BeMg₃Te₄ (Cm); r²SCAN; ΔEf -0.87 eV/atom
TaVSi₄ (Cm); rev-vdW-DF2 (remark: doubtful: it includes the strain energy of another functional's geometry); ΔEf -0.07 eV/atom
NiSnGe (F4̄3m); r²SCAN; ΔEf -0.09 eV/atom
ScAgSe₂ (R3m); HSE; ΔEf -1.31 eV/atom
Cu₂GeSeTe₂ (Cmc2₁); DFT-LDA (remark: doubtful: it includes the strain energy of another functional's geometry); ΔEf -0.06 eV/atom
MgCu₂SiSeTe₃ (Cm); HSE; ΔEf -0.47 eV/atom
Rb2KI3 (P-3m1); WC; ΔEf -1.64 eV/atom
Cd5SnS4Te2 (P3m1); DFT-LDA (remark: doubtful: it includes the strain energy of another functional's geometry); ΔEf -0.43 eV/atom